{"compound": "tetragonal SnZnCu2S4", "space_group": "#121", "method": "r2SCAN meta-GGA", "electron DOS mass mde [mₑ]": 0.11, "effective conduction band density of states (300 K) [per cm³]": 9.8e+17, "gap to the next-higher conduction band [eV]": 1.68, "effective hole mass [mₑ]": 0.77, "valence-band density-of-states effective mass [mₑ]": 1.6, "VB effective density of states at 300 K [per cm³]": 5e+19}
{"compound": "monoclinic EuCa3N2I2", "space_group": "#6", "method": "r2SCAN meta-GGA", "VB effective density of states at 300 K [per cm³]": 1.9e+21, "energy offset ΔE to the next same-spin valence band [eV]": 0.01, "energy separation between the spin-up and spin-down valence-band maxima [eV]": 2.16}
{"compound": "monoclinic Nb2TaSe4S2", "space_group": "#8", "method": "HSE06 hybrid DFT", "theoretical bandgap energy [eV]": 0.3}
{"compound": "rhombohedral AlGa4Zn3", "space_group": "#166", "method": "r2SCAN meta-GGA", "interband ε2 at 0.5 eV": 71, "interband ε2 at 0.75 eV": 49, "interband ε2 at 1 eV": 40, "interband ε2 at 1.25 eV": 43, "interband ε2 at 1.5 eV": 32, "interband ε2 at 2 eV": 24}
{"compound": "Y6Ru2Al", "space_group": "Immm", "system": "99Ru Mössbauer spectrum", "method": "r2SCAN meta-GGA", "average Mössbauer isomer shift (IS) referenced to ruthenium metal [mm/s]": 0.20}
{"compound": "orthorhombic Ga3Ca7N2", "space_group": "#65", "method": "r2SCAN meta-GGA", "unscreened Drude ħω_p [eV]": 3.05, "lowest unscreened intraband plasma energy over electric-field directions [eV]": 2.25, "lowest bulk plasmon energy [eV]": 11.24, "αs (opaque sample) [%]": 60, "daylight transmittance of a 10 nm film [%]": 40, "width of the hyperbolic region [eV]": 0.04}
{"compound": "triclinic C24H26N4S2", "space_group": "#2", "method": "r²SCAN+rVV10", "E_hull [meV per atom]": 170, "cohesive energy [eV atom⁻¹]": 4.88, "ρ [g/cm3]": 1.42}
{"compound": "rhombohedral IrAc2Te", "space_group": "#166", "method": "r²SCAN+rVV10", "Ac 6d partial density of states at the Fermi level per eV per Ac atom": 0.71, "Ac 5f partial density of states at the Fermi level per eV per Ac atom": 0.10, "Ir 5d partial density of states at the Fermi level per eV per Ir atom": 0.082, "Te 5s partial density of states at the Fermi level per eV per Te atom": 0.012, "Te 5p partial density of states at the Fermi level per eV per Te atom": 0.19}